r2SCAN meta-GGA gives an ordered substitutional alloy with Cr occupying 1/16 of the W sites in W (Im-3m, No. 229) (uncharged W15Cr ordered cell, symmetry Pm-3m, pulled along [100] under uniaxial stress) (remark: run without spin, though a magnetic state lies lower at the highest stress) a strain energy (at 1% tensile strain) of 2.0 meV/atom, a strain energy (at 2.5% tensile strain) of 12.4 meV/atom, a strain energy (at 5% tensile strain) of 46.9 meV/atom, a strain energy (at 7.5% tensile strain) of 99.3 meV/atom, a strain energy (at 10% tensile strain) of 163.9 meV/atom and a strain energy (at 12.5% tensile strain) of 233.8 meV/atom.

r2SCAN meta-GGA gives GeTe (R3m, No. 160) (polar rhombohedral structure, in uniaxial strain normal to (0001), lateral lattice held) a strain energy (at 1.2% tensile strain) of 0.4 meV/atom, a strain energy (at 3% tensile strain) of 2.2 meV/atom, a strain energy (at 6% tensile strain) of 7.6 meV/atom, a strain energy (at 9% tensile strain) of 14.9 meV/atom, a strain energy (at 12% tensile strain) of 23.4 meV/atom and a strain energy (at 13.5% tensile strain) of 27.8 meV/atom.

r2SCAN meta-GGA gives an ordered alloy with Al on 1 of 8 Ga sites in GaAs (F-43m) (neutral Ga7AlAs8 cell of symmetry F-43m, in shear on (111) along [11-2], other stresses relaxed) a strain energy (at 21% shear strain) of 96.9 meV/atom, a strain energy (at 24.5% shear strain) of 126.3 meV/atom, a strain energy (at 28% shear strain) of 157.4 meV/atom, a strain energy (at 31.5% shear strain) of 189.9 meV/atom, a strain energy (at 35% shear strain) of 223.1 meV/atom and a strain energy (at 38.5% shear strain) of 256.3 meV/atom.

r2SCAN+rVV10 predicts that GaS (P6_3/mmc, No. 194) (β-GaS type, [0001] tension, other stress components relaxed) (remark: the structure may change to another form before the highest stress) has a strain energy (at 10% tensile strain) of 12.3 meV/atom and a strain energy (at 12.5% tensile strain) of 16.2 meV/atom.

r2SCAN meta-GGA predicts that Si2Zr (Cmcm, No. 63) (C49, cell axes c < a < b, shear loading in the (010)[100] system with the other stress components held at zero) has a strain energy (at 18.6% shear strain) of 178.7 meV/atom, a strain energy (at 19.2% shear strain) of 190.1 meV/atom, a strain energy (at 19.7% shear strain) of 196.3 meV/atom, a strain energy (at 20.1% shear strain) of 202.8 meV/atom and a strain energy (at 21% shear strain) of 215.1 meV/atom.

r2SCAN meta-GGA predicts that Si (P63/mmc) (hexagonal-diamond structure, in tension along [10-10], other stresses relaxed) has a strain energy (at 1% tensile strain) of 1.1 meV/atom, a strain energy (at 2.5% tensile strain) of 7.0 meV/atom, a strain energy (at 5% tensile strain) of 27.4 meV/atom, a strain energy (at 7.5% tensile strain) of 59.8 meV/atom, a strain energy (at 10% tensile strain) of 102.8 meV/atom and a strain energy (at 12.5% tensile strain) of 154.1 meV/atom.

r2SCAN meta-GGA gives CoO2Pt (R-3m, No. 166) (delafossite structure, in shear on (0001) along [01-10], other stresses relaxed) a strain energy (at 38.5% shear strain) of 458.8 meV/atom and a strain energy (at 42% shear strain) of 520.1 meV/atom.

r2SCAN meta-GGA predicts that BeO (P6_3mc, No. 186) (hexagonal wurtzite, shear plane (10-10), shear direction [-12-10], cell otherwise free to deform) has a strain energy (at 21% shear strain) of 136.9 meV/atom, a strain energy (at 24.5% shear strain) of 178.2 meV/atom, a strain energy (at 28% shear strain) of 221.2 meV/atom, a strain energy (at 31.5% shear strain) of 264.8 meV/atom and a strain energy (at 35% shear strain) of 307.5 meV/atom.

r2SCAN meta-GGA gives AlTi (P4/mmm, No. 123) (L1₀ structure, [101] tensile loading, all other stress components relaxed) (remark: run without spin, though a magnetic state lies lower at the highest stress) a strain energy (at 1% tensile strain) of 1.1 meV/atom, a strain energy (at 2.5% tensile strain) of 6.2 meV/atom, a strain energy (at 5% tensile strain) of 22.1 meV/atom, a strain energy (at 7.5% tensile strain) of 45.3 meV/atom, a strain energy (at 10% tensile strain) of 74.0 meV/atom and a strain energy (at 12.5% tensile strain) of 106.0 meV/atom.

r2SCAN meta-GGA gives ZrO2 (P42/nmc) (tetragonal structure, in tension along [100], other stresses relaxed) (remark: past the first instability in r2SCAN) a strain energy (at 17.5% tensile strain) of 170.5 meV/atom, a strain energy (at 20% tensile strain) of 208.9 meV/atom, a strain energy (at 22.5% tensile strain) of 249.6 meV/atom, a strain energy (at 25% tensile strain) of 292.7 meV/atom, a strain energy (at 27.5% tensile strain) of 337.8 meV/atom and a strain energy (at 30% tensile strain) of 384.3 meV/atom.

r2SCAN meta-GGA predicts that an ordered alloy with B on 1 of 8 Al sites in AlN (P63mc) (wurtzite structure, neutral Al7BN8 cell of symmetry P3m1, in tension along [0001], other stresses relaxed) (remark: the structure may change to another form before the highest stress) has a strain energy (at 14.4% tensile strain) of 161.1 meV/atom, a strain energy (at 14.7% tensile strain) of 166.5 meV/atom, a strain energy (at 15.3% tensile strain) of 177.3 meV/atom, a strain energy (at 16.6% tensile strain) of 200.4 meV/atom, a strain energy (at 17.8% tensile strain) of 224.5 meV/atom and a strain energy (at 18.4% tensile strain) of 237.0 meV/atom.

r2SCAN meta-GGA gives NNb (Fm-3m, No. 225) (one-dimensional strain normal to (111), laterally clamped) (remark: in r2SCAN the structure is unstable, or nearly so, even before it's strained) a strain energy (at 1.2% tensile strain) of 1.9 meV/atom, a strain energy (at 3% tensile strain) of 11.8 meV/atom, a strain energy (at 6% tensile strain) of 45.6 meV/atom, a strain energy (at 9% tensile strain) of 98.6 meV/atom, a strain energy (at 12% tensile strain) of 167.4 meV/atom and a strain energy (at 15% tensile strain) of 248.8 meV/atom.